First-principles data

| crystal | space group | method | net magnetic moment [μB/atom] |
|---|---|---|---|
| Ru3Ti | Pm-3m | r²SCAN | 0.00 |
| RuTc4 | P-3m1 | r²SCAN+rVV10 | 0.00 |
| InNTi2 | R-3m | r²SCAN | 0.00 |
| BCuN2Na2 | I4/mmm | HSE | 0.00 |
| silver bismuth sulfide | C2/c | r²SCAN | 0.00 |
| CaMg2Pt2 | P4/mmm | r²SCAN | 0.00 |
| AsGa3O14Si2Sr3 | P321 | GGA-PBEsol | 0.00 |
| Cu3Ta2Ti2 | P6/mmm | GGA-PBE | 0.00 |